{"formula": "Ti2N2O", "sg": "I4/mmm", "xc": "PBEsol+U", "average volume per atom [Å³ per atom]": 15}
{"formula": "Ga₇PBi₆", "sg": "I4̄m2, tetragonal", "xc": "MACE-MPA-0 (machine-learned potential)", "average volume per atom [Å³ per atom]": 31}
{"formula": "Ta-Co compound Ta₂Co", "sg": "I4/mcm, tetragonal", "case": "ε_biax = +1% in the (110) plane", "xc": "PET-OMAD-S (machine-learned potential)", "lowest q = 0 optical phonon frequency ν_opt (minus sign if imaginary) [cm^-1]": 95.12}
{"formula": "Ta2O5", "sg": "Cmmm", "case": "at 3 GPa", "xc": "PBEsol", "polycrystalline shear modulus in the Voigt-Reuss-Hill approximation [GPa]": 70.60, "Young's modulus E in the Hill approximation [GPa]": 193.1, "Voigt-Reuss-Hill Poisson ratio ν_VRH": 0.368, "polycrystalline longitudinal sound velocity [km s⁻¹]": 6.629, "transverse sound velocity vt of the polycrystalline aggregate [km s⁻¹]": 3.032, "experiment": "Ta2O5 (phase not stated): shear modulus 58 GPa (effective C44 of textured sputtered film, surface acoustic waves), Young's modulus 119 GPa (film, e-beam deposited on Co-Cr substrate), Poisson's ratio 0.23 (deposited film), longitudinal speed of sound 4.8 km/s (textured sputtered film, surface acoustic waves), transverse speed of sound 2.6 km/s (textured polycrystalline sputtered film)"}
{"formula": "Mg5SeTe4", "sg": "I-4m2", "case": "-3% biaxial strain in the (001) plane, other dimensions held", "xc": "r2SCAN", "calculated minimum direct band gap [eV]": 2.941}
{"formula": "Be₂CuGaS₄ (beryllium copper gallium sulfide)", "sg": "I4̄2m, tetragonal", "xc": "PET-MAD-S 1.6 (machine-learned potential)", "lowest q = 0 optical phonon frequency ν_opt (minus sign if imaginary) [cm^-1]": 118.2}
{"formula": "ScBiS₂ (scandium bismuth sulfide)", "sg": "P1, triclinic", "xc": "HSE06", "calculated band-gap energy [eV]": 0.9}
{"formula": "Mo-Co-Al compound Mo₃Co₃Al₂", "sg": "R32, rhombohedral", "xc": "r2SCAN", "electronic DOS in a window of about ±0.2 eV centered on the Fermi energy [states/eV per atom]": 0.850}
{"formula": "Al₃PSb₂", "sg": "P3m1, trigonal", "xc": "PBEsol", "remark": "without LO-TO splitting", "highest optical phonon frequency at Γ [cm^-1]": 419}
{"formula": "K2NbBiO6", "sg": "Fm-3m", "xc": "PET-OMAD-S (machine-learned potential)", "polycrystalline shear modulus in the Voigt-Reuss-Hill approximation [GPa]": 91.13, "Young's modulus E in the Hill approximation [GPa]": 224.2, "C11 [GPa]": 314.5, "C12 [GPa]": 50.49, "C44 [GPa]": 70.84, "Voigt-Reuss-Hill Poisson ratio ν_VRH": 0.230}
{"formula": "Cs₂Rb₂BeAsP", "sg": "R3m, rhombohedral", "case": "ε_biax = +1.5% in the (0001) plane", "xc": "PBEsol", "strain energy per atom [meV atom⁻¹]": 1.732, "average of the two in-plane principal stresses (tension taken as positive) [GPa]": 0.471}
{"formula": "Rh₂Bi₂SeS", "sg": "P2₁, monoclinic", "xc": "HISS", "calculated band-gap energy [eV]": 1.0}